Simulation summary

C–La pair (neutral atoms, isolated), lowest state found, E(AB) − E(A) − E(B) / scalar-relativistic LDA (remark: not checked against measurements) / interaction energy at a separation of 0.45 Å 924.2 eV / interaction energy at a separation of 0.5 Å 680.9 eV / interaction energy at a separation of 0.6 Å 385.5 eV / interaction energy at a separation of 0.7 Å 231.1 eV / interaction energy at a separation of 0.8 Å 143.4 eV / interaction energy at a separation of 0.9 Å 88.42 eV
S–Nb pair (neutral atoms, isolated), lowest state found, E(AB) − E(A) − E(B) / scalar-relativistic LDA (remark: not checked against measurements) / interaction energy at a separation of 1.8 Å -4.730 eV / interaction energy at a separation of 2 Å -6.573 eV
an isolated pair of neutral Ca and Cr atoms, lowest electronic state found, relative to the separate atoms / scalar-relativistic MP2 (remark: not checked against measurements) / interaction energy at a separation of 1.2 Å 28.08 eV / interaction energy at a separation of 1.5 Å 8.062 eV / interaction energy at a separation of 1.6 Å 6.385 eV / interaction energy at a separation of 2 Å 2.593 eV / interaction energy at a separation of 2.2 Å 1.374 eV / interaction energy at a separation of 2.4 Å 0.590 eV
Cr–Rh pair (neutral atoms, isolated), lowest state found, E(AB) − E(A) − E(B) / scalar-relativistic Hartree-Fock (remark: not checked against measurements) / interaction energy at a separation of 0.6 Å 991.2 eV / interaction energy at a separation of 0.7 Å 541.5 eV / interaction energy at a separation of 0.8 Å 306.9 eV / interaction energy at a separation of 0.9 Å 181.7 eV / interaction energy at a separation of 1 Å 110.8 eV / interaction energy at a separation of 1.1 Å 68.47 eV